compound, space group, case, method, remark, ²⁹Si isotropic hyperfine coupling constant [MHz], b(²⁹Si) (A∥ = a + 2b) [MHz]
β-silicon nitride, -, "complex of silicon on the nitrogen site and a nitrogen monovacancy (Si_N–V_N), charge +1, spin 1/2, on the N site with 3 Si at a mean 1.73 Å and the N site with 3 Si at a mean 1.74 Å, about C1 symmetry, nucleus: Si with 1 N at 1.94 Å and 3 Si at 2.17 to 2.22 Å, part of the defect, 3.6 Å from the atom with the most spin", PBEsol on HSE06 geometries, the isotropic part lacks core polarization, 8.39, 0.91
4H-silicon carbide, -, "cobalt interstitial (Co_i), 4H polytype, charge +1, spin 1, about C3v symmetry, nucleus: Si with 4 C at 1.88 to 1.90 Å, 3.78 Å from the atom with the most spin, mean of 3 alike", HSE06, the isotropic part lacks core polarization, -6.52, -0.68
diamond cubic Si, Fd-3m, "N on Si's site next to Pt on Si's site, charge 0, spin 1/2, about C1 symmetry, nucleus: Si with 4 Si at 2.35 to 2.38 Å, 3.81 Å from the atom with the most spin", r2SCAN on HSE06 geometries, this charge is never the stable one; the isotropic part lacks core polarization, -38.6, -4.06
α-quartz silica, No. 154, "complex of a boron-for-silicon substitution and a nitrogen-for-oxygen substitution (B_Si–N_O), charge -1, spin 1/2, about C1 symmetry, nucleus: Si with 3 O at 1.63 Å and 1 N at 1.69 Å, 1.69 Å from the atom with the most spin", PBEsol on HSE06 geometries, the isotropic part lacks core polarization, 40.5, -2.17